Calculated properties

## TlPbI3 in Pm-3m
MS2 results
remark: without LO-TO splitting
highest-frequency Γ mode without LO–TO splitting: 82 cm^-1

## ordered Hf0.5Zr0.5S2 in P-4m2
DFT-PBE results
average electron effective mass: 0.52 m0